Calculated properties

Compound; System; Functional; Remark; Result
the gas-phase ion-pair formation e⁻ + Te(NCO)2 → Te(NCO)⁺ + NCO⁻ + e⁻; -; PBE0-D3(BJ)//ωB97X-D3(BJ); not checked against measurements; thermochemical reaction threshold ΔE(0 K) 7.75 eV
C-type Sc2O3; Mg_Sc, in its lowest form at each charge; r2SCAN; not checked against measurements; "algebraically smallest eigenvalue of Pij, the elastic dipole tensor, in the -1 charge state with EF at the valence-band edge (positive if the crystal expands) -1.5 eV; middle of the three eigenvalues of the elastic dipole P, charge state q = -1, Fermi level pinned at the VBM, P > 0 for expansion -1.5 eV; maximum principal elastic dipole, charge -1, EF − E_VBM = 0 (positive for expansion) -0.6 eV"
amorphous indium zinc oxide with an atomic In:Zn ratio of 1:5; "In atom (neighbours O at 2.16, 2.17, 2.17 and 2.23 Å; H at 1.76 Å; nearest metal Zn at 3.05 Å; 1.76 Å from the defect) at an O vacancy holding two H (charge +2; as one H on metal and a hydroxyl; the missing O was bonded to 3 In; nearest metals In at 2.1 Å, In at 2.2 Å, In at 2.9 Å, Zn at 3.5 Å and In at 3.6 Å)"; LAK ΔSCF on r2SCAN geometries; "not checked against measurements; a learned potential made the glass; without the cell's charged background, about 0.2 eV higher per unit of positive charge"; In 3d chemical shift in binding energy, referenced to the average of all In sites in the defect-free film 0.12 eV
rhombohedral YOF; Ru_i; HSE06; "a lower state may be missing; this method missed its lab check on levels"; FWHM at room temperature of the luminescence from hole capture by a centre of charge +1 0.78 eV
silicon dangling bond backed by one germanium, one oxygen and one silicon atom near the interface of HfO2/SiO2 on Si0.5Ge0.5(001) strained to the silicon lattice; 0.4 Å into the Si0.5Ge0.5 from interface 4, the lower (001) face of Si0.5Ge0.5 against SiO2; HSE06; "one site in one model; this method failed its lab check on Si and SiC"; trap energy ET − EV for the 0/-1 transition, with respect to the Si0.5Ge0.5 valence band 0.51 eV
amorphous TiO2 with 4.1 OH per nm²; "reaction [C6H5N]H* + Hf(NMe2)4 → [C6H5N]Hf(NMe2)3* + HNMe2 (Hf(NMe2)4 = tetrakis(dimethylamido)hafnium) at a full inhibitor layer of aniline (bound by aniline + OH* → C6H6N* + H2O; 2.7 per nm²), 1.46 nm² cell, gas at 10 Pa"; transition-state theory on HSE06-D3(BJ)//r2SCAN+rVV10; "not checked against measurements; one patch of a glass that a learned potential made; with estimated vibrations"; log k (base 10, k in s⁻¹) for the surface reaction from the adsorbed state at 250 °C -4.1
S at the Ir(111)/3C-SiC(111) coincidence interface with Si-terminated SiC; substituting for Ir 3.4 Å from the interface plane, one solute atom per 0.77 nm², matched at 4:3 surface cells, rotated by 30°, SiC strained by 1.9% and 1.9%; r2SCAN; "not checked against measurements; an idealized interface, with no sites tried inside the SiC"; energy of the segregated solute minus that of the solute on a substitutional site in bulk Ir -0.13 eV
layered hexagonal GaN alloyed with B (4.17% of the cation sublattice), flat layers imposed; clamped to the wurtzite phase's (0001) plane at +1% biaxial strain, one quasi-random Ga46B2N48 cell; HSE06 on r2SCAN+rVV10 geometries; not checked against measurements; ΔE vs. wurtzite film 494.1 meV per formula unit